formula & case & theory & remark & ¹⁷O A-tensor eigenvalue of smallest magnitude [MHz] & ¹⁷O HFC principal value Aii (second largest in magnitude) [MHz] & oxygen-17 hyperfine interaction tensor eigenvalue farthest from zero [MHz] & core-polarization contribution to the ¹⁷O isotropic hyperfine coupling constant [MHz] \\
\hline
m-hafnia & point defect Sc_Hf, charge +1, spin 1, about C1 symmetry, nucleus: O with 3 Hf at 2.04 to 2.14 Å, 2.71 Å from the atom with the most spin & DFT-HSE06 & a lower, rearranged state exists & 0.25 & 0.34 & -9.65 & 2.73 \\